With r2SCAN+D3(BJ), we obtain for TaNbSSe₃ (P3̄m1) (external pressure of 8 GPa) a lattice constant a of 3.343 Å, a lattice constant c of 23.71 Å, a density of 7.858 g/cm³, a mean distance to the nearest neighbour of 2.517 Å and a mean distance from the Nb site to its 6 nearest neighbours of 2.505 Å.